La4Pt2Pd6Al7Ni (C2), two dopants in close proximity by DFT-HSE06 (remark: doubtful: it includes the strain energy of another functional's geometry) → pair binding energy (negative = bound) -0.081 eV
Ti5Ge (Cmmm), (100) surface, 7.8 Å film by HISS → average DOS within approximately ±0.2 eV of the Fermi level 0.488 states/eV per atom
Ge3SiC4 (P-6m2), Ge_{i}⁰ center, 32-atom cell, chemical potentials of the pure elements by MACE-MPA-0+D3(BJ) (machine-learned potential) → ΔEf -3.11 eV
Fe3Co3Ni (I4mm) by PBEsol+DMFT → largest persistent d-electron local moment in the paramagnet 2.291 μ_B, largest instantaneous d-shell moment m_inst 2.604 μ_B
SrZn2F6 (C2/m) by DFT-r2SCAN (remark: doubtful) → hole eff. mass (directional harmonic avg.) 5.398 m₀
SrRuAgP (P4/nmm), neutral Ru vacancy, 32-atom cell, from the pure elements by PET-OMAD-S (machine-learned potential) → ΔEf 2.16 eV
Au8Ag3Al2 (Cmmm), Si_{Al} center, on 1 of 4 sublattice sites by DFT-HSE06 → substitutional energy 1.16 eV
Sr5Ga2Bi (Fmmm), Zn_{Ga} center, on 1 of 8 sublattice sites by DFT-PBEsol (remark: doubtful: the average over energy may be far from the value at the Fermi level itself, and can even change the other way) → average DOS within approximately ±0.4 eV of the Fermi level 0.837 states/eV per atom